Calculated properties

When the reaction SiF4(g) → SiF3* + F* (dissociative adsorption) at the two atoms of one dimer (bare Si and bare Si) on (2×1)-reconstructed Si(001) slab with the remaining surface sites capped by Cl atoms (2.36 nm² cell) is calculated with HSE06-D3(BJ)//r²SCAN+rVV10 (remark: not checked against measurements), the adsorption energy prior to reaction (negative values indicate binding) is -0.36 eV and the energy change on forming the product from the separated reactants is -1.81 eV.
When the etch step (*O)3SnF + HF(g) → (*O)2SnF2···*OH (HF adding across the Sn-O back bond; Sn in place of the reacting Si atom) on low-cristobalite SiO2(101) carrying 4.9 single silanol (≡Si–OH) sites per nm² (1.63 nm² cell) is calculated with HSE06-D3(BJ)//r²SCAN+rVV10 with a ωB97M-V cluster correction (remark: not checked against measurements; a lower adsorbed state, with the proton already passed, may exist), the pre-reaction adsorption energy (negative = favorable) is -0.49 eV.